Computed values

## Sc6SbP2Se3 in C2/m
r²SCAN results
orbital-resolved DOS at E$_{F}$ for Sc 3d (eV⁻¹ per Sc atom): 0.64
orbital-resolved DOS at E$_{F}$ for Sb 5s (eV⁻¹ per Sb atom): 0.005
orbital-resolved DOS at E$_{F}$ for Sb 5p (eV⁻¹ per Sb atom): 0.10
orbital-resolved DOS at E$_{F}$ for P 3p (eV⁻¹ per P atom): 0.036
orbital-resolved DOS at E$_{F}$ for Se 4p (eV⁻¹ per Se atom): 0.059

## Rb$_{2}$PtF$_{8}$ (rubidium platinum fluoride) in C2/m
r²SCAN results
E$_{coh}$ (SOC): 3.20 eV/atom

## Co8O2(TeO6)(AsO4)2 in P21/c
r2SCAN+U results
ΔE to next VB (same spin): 0.03 eV

## Ru4Ga3Sn in P4/mmm
r²SCAN results
orbital-resolved DOS at E$_{F}$ for Ru 4d (eV⁻¹ per Ru atom): 1.36
orbital-resolved DOS at E$_{F}$ for Ga 4s (eV⁻¹ per Ga atom): 0.035
orbital-resolved DOS at E$_{F}$ for Ga 4p (eV⁻¹ per Ga atom): 0.13
orbital-resolved DOS at E$_{F}$ for Sn 5s (eV⁻¹ per Sn atom): 0.034
orbital-resolved DOS at E$_{F}$ for Sn 5p (eV⁻¹ per Sn atom): 0.12

## SrAg$_{2}$SnSe$_{2}$S$_{2}$ in C2
r2SCAN+rVV10 results
elastic tensor component C$_{46}$: -0.1 GPa

## AgAlSe$_{2}$ (silver aluminum selenide) in P$\bar{4}$m2
r2SCAN+rVV10 results
Se-site V$_{zz}$: -16.8 ×10²¹ V/m²
asymmetry parameter η of the Se EFG tensor: 0.47

## Ba2YInO5 in Cmc21
r²SCAN results
E$_{form}$: -2.83 eV/atom

## CsNaSe (cesium sodium selenide) in P4/nmm
r2SCAN+rVV10 results
mean Bader charge on cesium atoms: 0.73 e
mean Bader charge on sodium atoms: 0.82 e
mean Bader charge on selenium atoms: -1.55 e

## Ca2LaIr2 in Immm, 193Ir Mössbauer spectrum
r²SCAN results
Ir IS vs. Ir metal: 1.85 mm/s

## CsCa(NO2)3 in R3
r²SCAN results
average volume per atom: 15.4 Å3/atom

## KNH$_{2}$ in P2$_{1}$/m
r2SCAN+rVV10 results
m$_{e}$* along a: 0.40 m0
electron effective mass perpendicular to the ab plane: 0.47 m0
electron mass parallel to the b-axis: 0.51 m0

## C$_{13}$H$_{9}$N$_{3}$O$_{2}$ in P2$_{1}$
r2SCAN+rVV10 shifted to the HSE06 gap results
lowest photon energy with direct absorption coefficient α$_{dir}$ ≥ 1 μm⁻¹: 2.86 eV
theoretical offset of the absorption onset above the band gap: 0.12 eV
lowest photon energy with direct absorption coefficient α$_{dir}$ ≥ 10 μm⁻¹: 3.14 eV
direct-transition absorption coefficient α(589 nm): 0.00 per μm
ideal PCE at 0.5 μm absorber thickness (direct transitions only): 5.7 %